Formula & Symmetry & System & Functional & Remark & Computed band gap [eV] & expt. \\
\hline
MoW$_{2}$Se$_{3}$STe$_{2}$ & Cm & - & LDA & - & 0.82 & - \\
Al$_{5}$Cu$_{4}$Ni & P4/mmm & (110) facet, slab thickness = 8.3 Å & HSE06 & - & 0.00 & - \\
ZnBeS$_{2}$ & - & thin (010)-oriented layer, around 7 Å thick, {110} surface in the parent cubic setting, substitutional Se on the outermost S sites & HSEsol & - & 3.66 & - \\
HfAs & Cmcm & (001) facet, slab thickness = 17.5 Å & HSE06 & - & 0.00 & - \\
AgPSe & Pnma & (100) facet, slab thickness = 18.4 Å & HISS+SOC & doubtful & 0.26 & - \\
CsK2OsO4 & I-4m2 & (100) surface, 9.6 Å film & HSE06 & - & 0.62 & - \\
Z-phase CrNbN & - & (101) facet, slab thickness = 11.1 Å & vdW-DF-cx & - & 0.00 & - \\
W$_{2}$Sc$_{2}$C$_{3}$ & C2/m & (001) facet, slab thickness = 10.3 Å & vdW-DF3-opt1 & - & 0.00 & - \\
Ga3AlP2Sb2 & R3m & (11-20) surface, 10.2 Å film & HSE06 & - & 1.11 & - \\
ZnSc$_{6}$Se$_{5}$ & C2/m & (010) facet, slab thickness = 11.4 Å & HISS & - & 0.00 & - \\
Mg$_{4}$CsAs$_{3}$ & P4/mmm & - & SCAN & - & 1.55 & - \\
BaAg3Sn & I4mm & (100) surface, 5.0 Å film & HSE06 & - & 0.00 & - \\
HfZrTa4Mo2C6 & Pm & - & r²SCAN+SOC & - & 0.00 & - \\
Al & I4/mmm & - & AM05 & - & 0.00 & Al (Fm-3m): band gap 0 eV (a metal, no gap) \\
NbMoCo5Al & Amm2 & - & HSE06 & - & 0.00 & - \\
HgAgSI & P2$_{1}$2$_{1}$2$_{1}$ & - & TASK & - & 2.54 & - \\